LDA run on bilayer of α-In2Se3-type Ga2S3 (fourfold side up) on α-In2Se3-type Ga2S3 (fourfold side down) sliding from AbBcA BaCcB to AbBcA CbAaC stacking, stacking written from the bottom layer up, anion sites capitalized (remark: not checked against measurements; the LDA lacks long-range dispersion) finished: interlayer binding energy per unit area = 9.22 meV Å⁻²
GGA-PBEsol run on cubic Mo (molybdenum) (Im-3m, #229), Pt solute substituting for Mo at the 71° mixed dislocation with Burgers vector 1/2⟨111⟩, 1/2⟨111⟩(110) slip system, dislocation line along ⟨111⟩, one defect every 8.1 Å along the dislocation finished: Pt nearest-neighbour distance in bulk = 2.75 angstrom, Löwdin atomic charge on Pt (bulk) = 0.34 e
r²SCAN+rVV10 run on interstitial O at the coincidence interface of tetragonal MoSi2(110) with two sheets of graphene, one solute atom per 0.71 nm², matched at 4:13 surface cells, rotated by 13.9°, graphene strained by 2.1% and 1.8% (remark: the same calculation in r2SCAN missed its lab check; an idealized interface, with no sites tried inside the graphene) finished: Rice-Wang work-of-separation change ΔW_sep per segregated atom ending up on the exposed graphene (positive if strengthening) = 4.18 eV, change in the work of separation per area (solute on the graphene fracture surface) = 0.95 J/m²
rev-vdW-DF2 run on the reaction CH3C(C)CHC(C)CH3* → CH3C(C)CH* + CH3CC* on Ru(0001) precovered with 9.8 O per nm², 1.02 nm² cell (remark: the barrier may be too high, as the path starts above the reactants' lowest state) finished: transition-state C–C bond length for the bond being broken = 2.04 angstrom, TS imaginary mode frequency with a frozen slab (absolute value) = 435 cm^-1, net atomic Bader charges summed over the adsorbate in the transition state = -0.71 e, ZPVE correction to the forward barrier height = -0.07 eV
one-shot HSE06 on r²SCAN+rVV10 orbitals and geometries run on unsupported 6-cation-layer slab model of the rutile (P42/mnm) GeO2 (101) surface, 5 adsorbed H2O per face in a 2×1 cell (46 Å²) (remark: not checked against measurements) finished: E − E(bulk P42/mnm rutile + free H2O) at 0 K = -103.7 meV per cation
r²SCAN+rVV10 run on non-polar orthorhombic (Pbcn) HfO2 with uncompensated vacancies on 1.56% of the O sites, stress-free, Hf32O63 cell (remark: not checked against measurements) finished: smallest pseudocubic lattice constant = 4.912 angstrom, intermediate pseudo-cubic cell parameter = 5.194 angstrom, long-axis lattice parameter of the pseudocubic cell = 5.691 angstrom
B3LYP-D4/C-PCM with no outer waters run on monocation [Ce(SO4)(H2O)7]⁺ in water solution, dodecahedral, doublet, ligand bound by 1 sulfuryl O; ligand, in any protonation state: sulfate finished: highest ν_harm = 3840 cm^-1
optB88-vdW//r²SCAN+rVV10 run on amorphous SiO2 film surface with an areal OH density of 4.1/nm², reaction O-H* + hexyne → O-(hexyne·H)* (hexyne = 3-hexyne), in-plane cell area 1.45 nm² (remark: not checked against measurements; one patch of a glass that a learned potential made; the slab has a lower form) finished: reaction energy before product desorption, relative to the separated reactants, with the surface annealed = -1.63 eV
LAK on r²SCAN geometries run on amorphous indium-zinc oxide (1:1 In:Zn), O atom (bonded to 1 In and 2 Zn; 3.06 Å from the defect) at an O vacancy holding one H (charge +1; as H on metal; the missing O was bonded to 2 In and 1 Zn; nearest metals In at 2.0 Å, Zn at 2.1 Å, In at 2.2 Å, In at 3.1 Å and Zn at 3.7 Å) (remark: such values missed their lab check; a learned potential made the glass) finished: C_Q(¹⁷O) = 4.22 MHz
HSE06 (relaxed in HSE06) + transition-state theory with r²SCAN prefactors run on low-density a-InGaZnO4 containing one V_O, ρ = 4.75 g cm⁻³, S3 (168-atom structural model) (remark: a learned potential made the glass; not checked against measurements) finished: log D (base 10, D in cm²/s) at 100 °C with E_F pinned at the CBM and trapping in the 0 charge state = -27.1, log D (base 10, D in cm²/s) at 200 °C with E_F pinned at the CBM and trapping in the 0 charge state = -21.3, log D (base 10, D in cm²/s) at 300 °C with E_F pinned at the CBM and trapping in the 0 charge state = -17.5, log D (base 10, D in cm²/s) at 400 °C with E_F pinned at the CBM and trapping in the 0 charge state = -14.9
HSE run on 2H-molybdenum ditelluride (P6_3/mmc, #194), Ge_Te, each chemical potential set to the energy per atom of the pure element (remark: not checked against measurements) finished: defect formation enthalpy with the Fermi energy at midgap = 1.56 eV, energetically most favorable charge state, Fermi level halfway between VBM and CBM = 0.00 e, formation energy (charge 0, Fermi level at VBM) = 1.56 eV
r²SCAN+rVV10 on rescaled PBEsol geometries run on cubic RuAl (ruthenium aluminide) (Pm-3m, #221), [001]-oriented step edge on the (110) face, unreconstructed single-layer step, vicinal (210) surface, terrace width 6.3 Å, second most stable edge termination in PBEsol at mid-range chemical potentials, lowest-coordinated atom Ru (CN 8), deficit of 0.5 Al atoms per period relative to bulk and terraces (remark: run without spin, though a magnetic state lies lower; such dipoles came out smaller than the few measured ones) finished: step-edge dipole p_step per unit cell along the step (positive if the work function drops) = 0.162 D
rev-vdW-DF2 run on dissociation of adsorbed AlCl4 into adsorbed AlCl3 and Cl on the Al/Ir-terminated IrAl(110) surface (remark: an earlier saddle may be higher) finished: Al–Cl distance in the transition state, breaking bond = 3.00 angstrom, TS imaginary mode frequency with a frozen slab (absolute value) = 74 cm^-1, net atomic Bader charges summed over the adsorbate in the transition state = -0.62 e, ZPVE correction to the forward barrier height = -0.03 eV
RPBE//rev-vdW-DF2 run on adlayer of TiCp on N/Ti-terminated TiN(100), slab cell with a surface area of 1.34 nm² (remark: not checked against measurements; at best metastable in rev-vdW-DF2) finished: average formation energy per adsorbate at a coverage of 3.0 nm⁻², relative to bulk Ti and gas-phase CH4 and H2 = 6.15 eV, average formation energy per adsorbate at a coverage of 4.5 nm⁻², relative to bulk Ti and gas-phase CH4 and H2 = 6.64 eV
RPBE ΔSCF on r²SCAN+rVV10 geometries run on Ir(111)-(2×2) with 0.25 ML of O in fcc sites, C atom (bonded to 2 H and 2 C; one of 2 alike) of intact adsorbed (1,3-cyclohexadiene)(methylcyclopentadienyl)iridium, adsorption density 0.98 nm⁻² (remark: not checked against measurements; the hole is probably overscreened in this small cell) finished: core-level C 1s binding-energy shift (relative to C bonded to 2 H and 2 C in gaseous Ir(MeCp)(chd), after adding the adsorbate-free surface's work function) = 0.20 eV
r²SCAN run on amorphous In-Ga-Zn oxide (In:Ga:Zn = 1:3:6), Zn atom (bonded to 4 O; 2.89 Å from the defect) at an O vacancy holding two H (charge 0; as two H on metals; the missing O was bonded to 1 In, 1 Ga and 1 Zn; nearest metals Ga at 2.2 Å, Zn at 2.2 Å, In at 2.3 Å, Zn at 3.3 Å and Zn at 3.5 Å) (remark: not checked against measurements; a learned potential made the glass; with the core hole its sign may differ) finished: ΔE_B(Zn 1s, initial state) with respect to the pristine-film Zn average = -0.64 eV, defect-induced initial-state shift in the Zn 1s binding energy of the same atom = 0.09 eV